Simulation summary

amorphous In-Ga-Zn oxide (In:Ga:Zn = 3:1:2), O atom (neighbours Zn at 1.94 Å (which has 3 O), Zn at 1.97 Å (4 O), Zn at 1.99 Å (4 O), Zn at 2.00 Å (4 O); 3.18 Å from the defect) at an O vacancy (charge 0; the missing O was bonded to 1 In, 1 Ga and 2 Zn; nearest metals Ga at 1.8 Å, Zn at 1.9 Å, Zn at 2.4 Å, In at 2.5 Å and In at 3.4 Å), 1 eV broadening, energy scale calibrated to ZnO's measured peak; r2SCAN with a full core hole (remark: such values missed their lab check; a learned potential made the glass); O K-edge onset energy (σ = 0.25 Mb): 531.92 eV; centre of gravity of the oxygen K-edge X-ray absorption spectrum over 528–548 eV: 538.44 eV; position of the 1st of 2 absorption peaks at the O K edge: 536.8 eV; O K-edge XAS peak position (peak 2 of 2): 541.5 eV
bare Cu2O(111), ordered monolayer of the phosphonic acid C6H6F9O3P (R-PO(OH)2 → RPO3H* + H*, R = 1H,1H,2H,2H-perfluorohexyl, H* on a surface anion), 2.15 molecules per nm², 2 per cell; r2SCAN+rVV10 on rev-vdW-DF2 geometries (remark: this kind of calculation missed its lab check; such changes were mostly too negative; a non-stoichiometric surface may be more stable; a proton has passed between the heads, so the equation gives their average form; includes a rearrangement of the surface); surface-dipole contribution to the work function change on coating (vacuum-level step, no band bending): -0.08 eV
amorphous InGaZnO4 of low density (5.53 g/cm³), O atom (bonded to 3 In and 1 Zn; 3.35 Å from the defect) at an O vacancy holding one H (charge +1; as H on metal; the missing O was bonded to 1 Ga and 2 Zn; nearest metals Ga at 1.7 Å, Zn at 2.0 Å, Ga at 3.0 Å, Zn at 3.1 Å and Ga at 3.7 Å); DFT-r2SCAN (remark: not checked against measurements; a learned potential made the glass; without the cell's charged background, about 0.2 eV higher per unit of positive charge; with the core hole its sign may differ); initial-state contribution to the O 1s binding energy shift from the average over O atoms in the defect-free film: -0.01 eV; initial-state O 1s core-level binding energy shift relative to the same atom in the defect-free structure: 0.07 eV
one Se atom interacting with a free-standing 1H-WS2 monolayer containing one V_S on its top face; rev-vdW-DF2 on r2SCAN+rVV10 geometries (remark: r2SCAN+rVV10 missed the one such barrier measured; bonds of the sheet break open; the guest pulls one of the sheet's atoms from its place; partly strain, at r2SCAN+rVV10's lattice constant); energy of the penetration transition state with respect to the isolated atom: 2.76 eV